1. Si–Si bond scission in SiH3-SiH3 (Si cluster model) by aqueous OH⁻, no further explicit waters, etchant at 1 mol/L, associative path: ωB97M-V/SMD//B3LYP-D4 (remark: this method missed its lab check; the vibrations don't confirm a saddle; with so few waters the separated reactants lie too high, so the etchant seems too reactive) electronic energy change from the separated reactants to the first transition state (forming the Si-O bond) -4.7 kJ/mol